crystal & space group & functional & result & experiment \\
\hline
Ba$_{2}$AsTaO$_{6}$ & P4/mmm & r2SCAN & D$_{calc}$ 7.365 g/cm^3; average nearest-neighbor distance 2.177 angstrom; cell parameter a 4.093 angstrom; c 8.433 angstrom; ⟨d$_{NN}$⟩ (As site, 6-fold coordination) 2.118 angstrom & - \\
NaHg$_{3}$ & Pm$\bar{3}$m & PBEsol & D$_{calc}$ 11.15 g/cm^3; average nearest-neighbor distance 3.204 angstrom; cell parameter a 4.531 angstrom; ⟨d$_{NN}$⟩ (Hg site, 12-fold coordination) 3.204 angstrom & - \\
GaAlNSb & Pmm2 & PBEsol & D$_{calc}$ 5.295 g/cm^3; average nearest-neighbor distance 2.135 angstrom; cell parameter a 3.260 angstrom; b 3.948 angstrom; c 5.663 angstrom; ⟨d$_{NN}$⟩ (N site, 4-fold coordination) 1.999 angstrom & - \\
ordered Ta$_{0.5}$Nb$_{0.5}$C & R$\bar{3}$m & LDA & D$_{calc}$ 11.40 g/cm^3; average nearest-neighbor distance 2.210 angstrom & - \\
ordered Si$_{0.5}$Ge$_{0.5}$O$_{2}$ & Pmn2$_{1}$ & PBE & D$_{calc}$ 5.134 g/cm^3; average nearest-neighbor distance 1.828 angstrom; cell parameter a 2.800 angstrom; b 8.749 angstrom; c 4.349 angstrom; ⟨d$_{NN}$⟩ (Si site, 6-fold coordination) 1.817 angstrom & - \\
Sc$_{2}$FeO$_{3}$S & P$\bar{6}$m2 & PBEsol & D$_{calc}$ 3.759 g/cm^3; average nearest-neighbor distance 2.079 angstrom; cell parameter a 3.315 angstrom; ⟨d$_{NN}$⟩ (Fe site, 3-fold coordination) 1.914 angstrom & - \\
CaIrO3-type Ga2O3 & Cmcm & PBEsol & D$_{calc}$ 6.721 g/cm^3; average nearest-neighbor distance 1.961 angstrom; cell parameter a 2.792 angstrom; b 9.284 angstrom; c 7.147 angstrom; shortest Ga nearest-neighbor distance 1.949 angstrom & Ga2O3 (α, R-3c): density 6480 kg/m³, or 6.48 g/cm³ \\
BeHg$_{3}$Zn$_{2}$Se$_{6}$ & Cm & r2SCAN & D$_{calc}$ 6.713 g/cm^3; average nearest-neighbor distance 2.441 angstrom; cell parameter a 21.65 angstrom; b 4.116 angstrom; c 7.144 angstrom; conventional unit cell angle β 109.2 ° & - \\